Simulation summary

- Nb3VS10 (Pm): HSE06+D3 mean bond length at the Nb site for 5-fold coordination 2.375 Å